1. single Ru adatom on Cu(111) with Pt in a quarter of its top layer: RPBE (remark: not checked against measurements; the added element's arrangement is assumed) hopping diffusion barrier in the easiest direction 0.233 eV